am-InGaZnO4, Ga atom (bonded to 5 O; 3.84 Å from the defect) at an O vacancy holding one H (charge +1; as H on metal; the missing O was bonded to 3 In and 1 Zn; nearest metals Zn at 1.8 Å, In at 2.1 Å, In at 2.4 Å, In at 2.5 Å and Ga at 3.6 Å) / LAK on r2SCAN geometries (remark: such values missed their lab check; a learned potential made the glass; the sign means little, as η is near 1) / quadrupole coupling C_Q of ⁷¹Ga 15.2 MHz
amorphous In-Ga-Zn oxide (In:Ga:Zn = 1:2:1), Ga atom (bonded to 5 O; 3.67 Å from the defect) at an O vacancy (charge +2; the missing O was bonded to 1 Ga and 3 Zn; nearest metals Zn at 2.2 Å, Zn at 2.4 Å, Ga at 2.7 Å, Zn at 2.9 Å and In at 3.5 Å) / DFT-r2SCAN (remark: such values missed their lab check; a learned potential made the glass) / quadrupole coupling C_Q of ⁷¹Ga -10.4 MHz / field-gradient asymmetry η 0.78
a-In–Ga–Zn–O with cation ratio In:Ga:Zn = 1:3:2, Ga atom (bonded to 4 O; 3.58 Å from the defect) at an O vacancy holding two H (charge +2; as one H on metal and a hydroxyl; the missing O was bonded to 2 Ga and 1 Zn; nearest metals Ga at 1.7 Å, Zn at 1.9 Å, Ga at 2.5 Å, Ga at 3.1 Å and In at 3.5 Å) / DFT-r2SCAN (remark: such values missed their lab check; a learned potential made the glass) / quadrupole coupling C_Q of ⁷¹Ga 17.1 MHz / field-gradient asymmetry η 0.50
amorphous Ga2O3, Ga atom (bonded to 4 O and 1 H; to 5 O without the defect; 1.92 Å from the defect) at an O vacancy holding two H (charge +2; as one H on metal and a hydroxyl; the missing O was bonded to 4 Ga; nearest metals Ga at 1.8 Å, Ga at 2.1 Å, Ga at 2.2 Å, Ga at 2.4 Å and Ga at 3.3 Å) / DFT-r2SCAN (remark: such values missed their lab check; a learned potential made the glass) / quadrupole coupling C_Q of ⁷¹Ga 15.8 MHz / field-gradient asymmetry η 0.60
gallium zinc oxide (amorphous, 1 Ga per 2 Zn), Ga atom (bonded to 4 O; 3.86 Å from the defect) at interstitial H (charge +1; as a hydroxyl; nearest metals Ga at 2.4 Å, Zn at 2.5 Å, Zn at 2.5 Å, Zn at 2.6 Å and Zn at 2.8 Å) / LAK on r2SCAN geometries (remark: such values missed their lab check; a learned potential made the glass; includes a lasting rearrangement of the glass) / quadrupole coupling C_Q of ⁷¹Ga -17.3 MHz
gallium zinc oxide (amorphous, 5 Ga per 1 Zn), Ga atom (bonded to 4 O at 1.82 to 1.89 Å), pristine structure from quench run 2 / HSE06 on r2SCAN geometries (remark: such values missed their lab check; a learned potential made the glass; the sign means little, as η is near 1) / quadrupole coupling C_Q of ⁷¹Ga -9.4 MHz